compound; space group; system; method; remark; ΔH_f [eV per atom]
C₆H₁₀INO₂; P-1, triclinic; -; LDA; doubtful: it includes the strain energy of another functional's geometry; -0.48
Sn2HfS6; -; sheet; r²SCAN; -; -0.90
NbCr₅; Cmmm, orthorhombic; -; r²SCAN; doubtful: it includes the strain energy of another functional's geometry; 0.32
CaAlF5; Immm; -; AM05; doubtful: it includes the strain energy of another functional's geometry; -3.71
D022-ordered CrNi₃; -; -; HSE06; doubtful; 0.04
Ti₅Si; Cmmm, orthorhombic; -; LDA; doubtful: it includes the strain energy of another functional's geometry; -0.30
PSeCl; P21/m; -; vdW-DF2; -; -0.26
CaTiS₃; Pm-3m, cubic; -; SevenNet-l3i5 (machine-learned potential); -; -1.35
CFN; Pmmn, orthorhombic; -; r2SCAN+D3(BJ); -; -0.10
W2CoB2; P4/mbm; -; SevenNet-0 (machine-learned potential); -; -0.49
AgCu2Ga5; Cm; -; rev-vdW-DF2; doubtful: it includes the strain energy of another functional's geometry; 0.01
Fe₇Au₉; I4/mmm, tetragonal; -; r²SCAN; not the ground state; 0.16
ordered W₀.₅Mo₀.₅S₀.₅SeTe₀.₅; P3m1, trigonal; -; SevenNet-l3i5 (machine-learned potential); doubtful: it includes the strain energy of another functional's geometry; -0.51
Ag₄Bi₃SbO₄S₄; I4mm, tetragonal; -; MS2; doubtful: it includes the strain energy of another functional's geometry; -0.65
Ta2W3N5; Amm2; -; PET-OMat-S (machine-learned potential); -; -0.61
Ag₉Pd; P4/m, tetragonal; -; PBEsol; -; -0.02